When Cd₂HgS₂Te (#44) ((010) in-plane biaxial strain of -1.5%) is calculated with DFT-HSE06, the calculated band gap is 0.84 eV. We ran DFT-HSE06 on PbSiS₂Se₂ (#5) and found that its calculated band gap is 1.52 eV.